First-principles data

At the DD-PBE0 on HSE06 geometries level, an interstitial tantalum atom in diamond cubic elemental silicon [Fd-3m] (charge +2, spin 3/2, about Td symmetry) (remark: sensitive to the k-mesh) shows a net spin on all the Si atoms of 2.10 electrons and a net spin on all the Ta atoms of 0.90 electrons.